DFT results

We ran r2SCAN+rVV10 on a C atom (in C5HF6O2, which has no bond to the surface; bonded to O and 2 C; one of 2 alike) of reacted hexafluoroacetylacetone (enol) (split into C5HF6O2 (with no bond to the surface) and H (on O)) on hydroxylated α-Al2O3(0001), with 15.3 bridging OH per nm² (coverage 0.73 per nm²) (remark: other products may be lower) and found that its r(C-O) is 1.24 Å, its shortest C–C bond is 1.41 Å, its C-C bond length (max) is 1.55 Å and its vertical position with respect to the top non-H surface atom prior to adsorption is 3.2 Å.
When a C atom (in C5H7O2; bonded to O and 2 C, and to N of the surface; one of 2 alike) of reacted acetylacetone (enol) (split into C5H7O2 (on N and Si) and H (on N)) on clean β-Si3N4(0001) slab (coverage 0.67 × 10¹⁴ cm⁻²) is calculated with r2SCAN+rVV10 (remark: the surface is metastable, as it has a lower form; other products may be lower), the r(C-O) is 1.49 Å, the shortest C–C bond is 1.52 Å, the C-C bond length (max) is 1.57 Å, the adsorbate–surface C–N bond length is 1.49 Å and the vertical position with respect to the top non-H surface atom prior to adsorption is 1.0 Å.